Calculations on a neutral Li atom interacting with a neutral Tc atom in vacuum (lowest electronic state found, head-on collision, by centre-of-mass energy) with scalar-relativistic r2SCAN (remark: not checked against measurements) yield a minimum interatomic separation R_min in a collision at 300 eV of 0.4995 Å, a minimum interatomic separation R_min in a collision at 1000 eV of 0.3183 Å and a minimum interatomic separation R_min in a collision at 3000 eV of 0.1842 Å. Calculations on a neutral N atom interacting with a neutral Xe atom in vacuum (lowest electronic state found, head-on collision, by centre-of-mass energy) with scalar-relativistic LDA (remark: not checked against measurements) yield a minimum interatomic separation R_min in a collision at 1000 eV of 0.4587 Å and a minimum interatomic separation R_min in a collision at 3000 eV of 0.2935 Å. Calculations on a neutral O atom interacting with a neutral Ti atom in vacuum (lowest electronic state found, head-on collision, by centre-of-mass energy) with scalar-relativistic ωB97M-V (remark: not checked against measurements) yield a minimum interatomic separation R_min in a collision at 1 eV of 1.203 Å, a minimum interatomic separation R_min in a collision at 3 eV of 1.166 Å, a minimum interatomic separation R_min in a collision at 10 eV of 1.072 Å, a minimum interatomic separation R_min in a collision at 30 eV of 0.924 Å, a minimum interatomic separation R_min in a collision at 100 eV of 0.732 Å and a minimum interatomic separation R_min in a collision at 300 eV of 0.557 Å. Calculations on an isolated pair of neutral Be and In atoms (lowest electronic state found, head-on collision, by centre-of-mass energy) with scalar-relativistic MP2 (remark: not checked against measurements) yield a minimum interatomic separation R_min in a collision at 1 eV of 1.966 Å, a minimum interatomic separation R_min in a collision at 3 eV of 1.682 Å, a minimum interatomic separation R_min in a collision at 10 eV of 1.367 Å, a minimum interatomic separation R_min in a collision at 30 eV of 1.074 Å, a minimum interatomic separation R_min in a collision at 100 eV of 0.796 Å and a minimum interatomic separation R_min in a collision at 300 eV of 0.577 Å. With scalar-relativistic CCSD(T), we obtain for a neutral N atom interacting with a neutral Cs atom in vacuum (lowest electronic state found, head-on collision, by centre-of-mass energy) (remark: not checked against measurements) a minimum interatomic separation R_min in a collision at 1 eV of 1.808 Å, a minimum interatomic separation R_min in a collision at 3 eV of 1.605 Å, a minimum interatomic separation R_min in a collision at 10 eV of 1.381 Å, a minimum interatomic separation R_min in a collision at 30 eV of 1.170 Å, a minimum interatomic separation R_min in a collision at 100 eV of 0.926 Å and a minimum interatomic separation R_min in a collision at 300 eV of 0.684 Å. Calculations on a neutral K atom interacting with a neutral Sn atom in vacuum (lowest electronic state found, head-on collision, by centre-of-mass energy) with scalar-relativistic PBE0 (remark: not checked against measurements) yield a minimum interatomic separation R_min in a collision at 1000 eV of 0.598 Å and a minimum interatomic separation R_min in a collision at 3000 eV of 0.4049 Å. Calculations on a neutral B atom interacting with a neutral Na atom in vacuum (lowest electronic state found, head-on collision, by centre-of-mass energy) with scalar-relativistic ωB97M-V (remark: not checked against measurements) yield a minimum interatomic separation R_min in a collision at 1 eV of 1.736 Å, a minimum interatomic separation R_min in a collision at 3 eV of 1.511 Å, a minimum interatomic separation R_min in a collision at 10 eV of 1.160 Å, a minimum interatomic separation R_min in a collision at 30 eV of 0.851 Å, a minimum interatomic separation R_min in a collision at 100 eV of 0.603 Å and a minimum interatomic separation R_min in a collision at 300 eV of 0.4162 Å. With scalar-relativistic LDA, we obtain for a neutral N atom interacting with a neutral Bi atom in vacuum (lowest electronic state found, head-on collision, by centre-of-mass energy) (remark: not checked against measurements) a minimum interatomic separation R_min in a collision at 1000 eV of 0.4907 Å and a minimum interatomic separation R_min in a collision at 3000 eV of 0.327 Å. Calculations on a neutral As atom interacting with a neutral Rb atom in vacuum (lowest electronic state found, head-on collision, by centre-of-mass energy) with scalar-relativistic Hartree-Fock (remark: not checked against measurements) yield a minimum interatomic separation R_min in a collision at 1 eV of 2.540 Å, a minimum interatomic separation R_min in a collision at 3 eV of 2.253 Å, a minimum interatomic separation R_min in a collision at 10 eV of 1.781 Å, a minimum interatomic separation R_min in a collision at 30 eV of 1.446 Å, a minimum interatomic separation R_min in a collision at 100 eV of 1.121 Å and a minimum interatomic separation R_min in a collision at 300 eV of 0.847 Å. With scalar-relativistic CCSD(T), we obtain for a neutral Rb atom interacting with a neutral Ba atom in vacuum (lowest electronic state found, head-on collision, by centre-of-mass energy) (remark: not checked against measurements) a minimum interatomic separation R_min in a collision at 1 eV of 3.194 Å, a minimum interatomic separation R_min in a collision at 3 eV of 2.539 Å, a minimum interatomic separation R_min in a collision at 10 eV of 2.060 Å, a minimum interatomic separation R_min in a collision at 30 eV of 1.678 Å, a minimum interatomic separation R_min in a collision at 100 eV of 1.297 Å and a minimum interatomic separation R_min in a collision at 300 eV of 0.976 Å. With scalar-relativistic LDA, we obtain for a neutral S atom interacting with a neutral Tc atom in vacuum (lowest electronic state found, head-on collision, by centre-of-mass energy) (remark: not checked against measurements) a minimum interatomic separation R_min in a collision at 1 eV of 1.566 Å, a minimum interatomic separation R_min in a collision at 3 eV of 1.519 Å, a minimum interatomic separation R_min in a collision at 10 eV of 1.407 Å, a minimum interatomic separation R_min in a collision at 30 eV of 1.237 Å, a minimum interatomic separation R_min in a collision at 100 eV of 1.002 Å and a minimum interatomic separation R_min in a collision at 300 eV of 0.780 Å. Calculations on an isolated pair of neutral Xe and Bi atoms (lowest electronic state found, head-on collision, by centre-of-mass energy) with scalar-relativistic Hartree-Fock (remark: not checked against measurements) yield a minimum interatomic separation R_min in a collision at 300 eV of 1.076 Å, a minimum interatomic separation R_min in a collision at 1000 eV of 0.801 Å and a minimum interatomic separation R_min in a collision at 3000 eV of 0.584 Å. Calculations on an isolated pair of neutral P and Ru atoms (lowest electronic state found, head-on collision, by centre-of-mass energy) with scalar-relativistic CCSD(T) (remark: not checked against measurements) yield a minimum interatomic separation R_min in a collision at 1 eV of 1.614 Å, a minimum interatomic separation R_min in a collision at 3 eV of 1.553 Å, a minimum interatomic separation R_min in a collision at 10 eV of 1.419 Å, a minimum interatomic separation R_min in a collision at 30 eV of 1.236 Å, a minimum interatomic separation R_min in a collision at 100 eV of 1.002 Å and a minimum interatomic separation R_min in a collision at 300 eV of 0.775 Å. Calculations on a neutral Zr atom interacting with a neutral Bi atom in vacuum (lowest electronic state found, head-on collision, by centre-of-mass energy) with scalar-relativistic r2SCAN (remark: not checked against measurements; r2SCAN's free Zr atom has a configuration that isn't the lowest in CCSD(T); lacks spin-orbit coupling, which matters here) yield a minimum interatomic separation R_min in a collision at 1 eV of 2.132 Å, a minimum interatomic separation R_min in a collision at 3 eV of 2.037 Å, a minimum interatomic separation R_min in a collision at 10 eV of 1.840 Å, a minimum interatomic separation R_min in a collision at 30 eV of 1.588 Å and a minimum interatomic separation R_min in a collision at 100 eV of 1.275 Å. With scalar-relativistic r2SCAN, we obtain for a neutral Ca atom interacting with a neutral Sc atom in vacuum (lowest electronic state found, head-on collision, by centre-of-mass energy) (remark: not checked against measurements) a minimum interatomic separation R_min in a collision at 1000 eV of 0.4804 Å and a minimum interatomic separation R_min in a collision at 3000 eV of 0.3165 Å. Calculations on a neutral Na atom interacting with a neutral Ni atom in vacuum (lowest electronic state found, head-on collision, by centre-of-mass energy) with scalar-relativistic LDA (remark: not checked against measurements) yield a minimum interatomic separation R_min in a collision at 1 eV of 1.644 Å, a minimum interatomic separation R_min in a collision at 3 eV of 1.496 Å, a minimum interatomic separation R_min in a collision at 10 eV of 1.282 Å, a minimum interatomic separation R_min in a collision at 30 eV of 1.075 Å, a minimum interatomic separation R_min in a collision at 100 eV of 0.844 Å and a minimum interatomic separation R_min in a collision at 300 eV of 0.621 Å. With scalar-relativistic Hartree-Fock, we obtain for an isolated pair of neutral Cu and Ge atoms (lowest electronic state found, head-on collision, by centre-of-mass energy) (remark: not checked against measurements) a minimum interatomic separation R_min in a collision at 1000 eV of 0.562 Å and a minimum interatomic separation R_min in a collision at 3000 eV of 0.3924 Å. Calculations on an isolated pair of neutral Ga and Nb atoms (lowest electronic state found, head-on collision, by centre-of-mass energy) with scalar-relativistic PBE0 (remark: not checked against measurements) yield a minimum interatomic separation R_min in a collision at 1 eV of 1.956 Å, a minimum interatomic separation R_min in a collision at 3 eV of 1.834 Å, a minimum interatomic separation R_min in a collision at 10 eV of 1.609 Å, a minimum interatomic separation R_min in a collision at 30 eV of 1.360 Å, a minimum interatomic separation R_min in a collision at 100 eV of 1.079 Å and a minimum interatomic separation R_min in a collision at 300 eV of 0.833 Å. With scalar-relativistic LDA, we obtain for a neutral Se atom interacting with a neutral In atom in vacuum (lowest electronic state found, head-on collision, by centre-of-mass energy) (remark: not checked against measurements) a minimum interatomic separation R_min in a collision at 1 eV of 1.808 Å, a minimum interatomic separation R_min in a collision at 3 eV of 1.741 Å, a minimum interatomic separation R_min in a collision at 10 eV of 1.595 Å, a minimum interatomic separation R_min in a collision at 30 eV of 1.390 Å, a minimum interatomic separation R_min in a collision at 100 eV of 1.129 Å and a minimum interatomic separation R_min in a collision at 300 eV of 0.900 Å. With scalar-relativistic LDA, we obtain for a neutral Al atom interacting with a neutral Hf atom in vacuum (lowest electronic state found, head-on collision, by centre-of-mass energy) (remark: not checked against measurements) a minimum interatomic separation R_min in a collision at 300 eV of 0.771 Å, a minimum interatomic separation R_min in a collision at 1000 eV of 0.546 Å and a minimum interatomic separation R_min in a collision at 3000 eV of 0.3792 Å. With scalar-relativistic r2SCAN, we obtain for a neutral K atom interacting with a neutral Zn atom in vacuum (lowest electronic state found, head-on collision, by centre-of-mass energy) (remark: not checked against measurements) a minimum interatomic separation R_min in a collision at 1 eV of 2.453 Å, a minimum interatomic separation R_min in a collision at 3 eV of 2.028 Å, a minimum interatomic separation R_min in a collision at 10 eV of 1.584 Å, a minimum interatomic separation R_min in a collision at 30 eV of 1.265 Å, a minimum interatomic separation R_min in a collision at 100 eV of 0.960 Å and a minimum interatomic separation R_min in a collision at 300 eV of 0.717 Å. With scalar-relativistic r2SCAN, we obtain for an isolated pair of neutral Zn and Tc atoms (lowest electronic state found, head-on collision, by centre-of-mass energy) (remark: not checked against measurements) a minimum interatomic separation R_min in a collision at 300 eV of 0.826 Å, a minimum interatomic separation R_min in a collision at 1000 eV of 0.610 Å and a minimum interatomic separation R_min in a collision at 3000 eV of 0.4355 Å. Calculations on a neutral Y atom interacting with a neutral Lu atom in vacuum (lowest electronic state found, head-on collision, by centre-of-mass energy) with scalar-relativistic LDA (remark: not checked against measurements) yield a minimum interatomic separation R_min in a collision at 1000 eV of 0.689 Å and a minimum interatomic separation R_min in a collision at 3000 eV of 0.510 Å. With scalar-relativistic r2SCAN, we obtain for a neutral La atom interacting with a neutral Pt atom in vacuum (lowest electronic state found, head-on collision, by centre-of-mass energy) (remark: not checked against measurements; r2SCAN's free La atom has a configuration that isn't the lowest in ωB97M-V; lacks spin-orbit coupling, which matters here) a minimum interatomic separation R_min in a collision at 1 eV of 1.784 Å, a minimum interatomic separation R_min in a collision at 3 eV of 1.741 Å, a minimum interatomic separation R_min in a collision at 10 eV of 1.637 Å, a minimum interatomic separation R_min in a collision at 30 eV of 1.473 Å and a minimum interatomic separation R_min in a collision at 100 eV of 1.243 Å. With scalar-relativistic r2SCAN, we obtain for an isolated pair of neutral Ne and Br atoms (lowest electronic state found, head-on collision, by centre-of-mass energy) (remark: not checked against measurements) a minimum interatomic separation R_min in a collision at 1 eV of 2.057 Å, a minimum interatomic separation R_min in a collision at 3 eV of 1.778 Å, a minimum interatomic separation R_min in a collision at 10 eV of 1.449 Å, a minimum interatomic separation R_min in a collision at 30 eV of 1.147 Å, a minimum interatomic separation R_min in a collision at 100 eV of 0.879 Å and a minimum interatomic separation R_min in a collision at 300 eV of 0.667 Å. Calculations on an isolated pair of neutral Al and Te atoms (lowest electronic state found, head-on collision, by centre-of-mass energy) with scalar-relativistic ωB97M-V (remark: not checked against measurements) yield a minimum interatomic separation R_min in a collision at 1 eV of 1.841 Å, a minimum interatomic separation R_min in a collision at 3 eV of 1.759 Å, a minimum interatomic separation R_min in a collision at 10 eV of 1.585 Å, a minimum interatomic separation R_min in a collision at 30 eV of 1.340 Å, a minimum interatomic separation R_min in a collision at 100 eV of 1.033 Å and a minimum interatomic separation R_min in a collision at 300 eV of 0.790 Å. With scalar-relativistic r2SCAN, we obtain for a pair of neutral Se atoms in vacuum (lowest electronic state found, head-on collision, by centre-of-mass energy) (remark: not checked against measurements) a minimum interatomic separation R_min in a collision at 1 eV of 1.710 Å, a minimum interatomic separation R_min in a collision at 3 eV of 1.653 Å, a minimum interatomic separation R_min in a collision at 10 eV of 1.522 Å, a minimum interatomic separation R_min in a collision at 30 eV of 1.331 Å, a minimum interatomic separation R_min in a collision at 100 eV of 1.065 Å and a minimum interatomic separation R_min in a collision at 300 eV of 0.823 Å. Calculations on an isolated pair of neutral Nb and Tl atoms (lowest electronic state found, head-on collision, by centre-of-mass energy) with scalar-relativistic r2SCAN (remark: not checked against measurements) yield a minimum interatomic separation R_min in a collision at 300 eV of 0.986 Å, a minimum interatomic separation R_min in a collision at 1000 eV of 0.740 Å and a minimum interatomic separation R_min in a collision at 3000 eV of 0.538 Å. Calculations on an isolated pair of neutral Zr and Te atoms (lowest electronic state found, head-on collision, by centre-of-mass energy) with scalar-relativistic CCSD(T) (remark: not checked against measurements) yield a minimum interatomic separation R_min in a collision at 1 eV of 1.990 Å, a minimum interatomic separation R_min in a collision at 3 eV of 1.924 Å, a minimum interatomic separation R_min in a collision at 10 eV of 1.774 Å, a minimum interatomic separation R_min in a collision at 30 eV of 1.552 Å, a minimum interatomic separation R_min in a collision at 100 eV of 1.242 Å and a minimum interatomic separation R_min in a collision at 300 eV of 0.959 Å. Calculations on an isolated pair of neutral Ne and Hg atoms (lowest electronic state found, head-on collision, by centre-of-mass energy) with scalar-relativistic CCSD(T) (remark: not checked against measurements) yield a minimum interatomic separation R_min in a collision at 1000 eV of 0.534 Å and a minimum interatomic separation R_min in a collision at 3000 eV of 0.3641 Å. With scalar-relativistic CCSD(T), we obtain for an isolated pair of neutral Na and Ag atoms (lowest electronic state found, head-on collision, by centre-of-mass energy) (remark: not checked against measurements) a minimum interatomic separation R_min in a collision at 1 eV of 1.852 Å, a minimum interatomic separation R_min in a collision at 3 eV of 1.711 Å, a minimum interatomic separation R_min in a collision at 10 eV of 1.481 Å, a minimum interatomic separation R_min in a collision at 30 eV of 1.244 Å, a minimum interatomic separation R_min in a collision at 100 eV of 0.977 Å and a minimum interatomic separation R_min in a collision at 300 eV of 0.727 Å. With scalar-relativistic Hartree-Fock, we obtain for an isolated pair of neutral Se and Ba atoms (lowest electronic state found, head-on collision, by centre-of-mass energy) (remark: not checked against measurements) a minimum interatomic separation R_min in a collision at 1000 eV of 0.686 Å and a minimum interatomic separation R_min in a collision at 3000 eV of 0.4813 Å.